Task: estimate the DFT-PBE result for Li4Mn3FeAs4O16 [Pm, monoclinic] (remark: not the ground state).
Answer: Mn–neighbour distance averaged over the 6 closest atoms 2.218 Å and Fe–neighbour distance averaged over the 6 closest atoms 2.182 Å

Task: estimate the DFT (LDA) result for Mn2V2O7 [C2/m, monoclinic].
Answer: Mn–neighbour distance averaged over the 6 closest atoms 2.045 Å

Q: What does DFT-PBE give for Na4MnNiCl8 [P2/m, monoclinic]?
A: The Mn–neighbour distance averaged over the 6 closest atoms is 2.558 Å and the Ni–neighbour distance averaged over the 6 closest atoms is 2.460 Å.

Task: estimate the DFT (r2SCAN) result for Mn3VAl2B4 [Cm].
Answer: Mn–neighbour distance averaged over the 6 closest atoms 2.158 Å and V–neighbour distance averaged over the 6 closest atoms 2.156 Å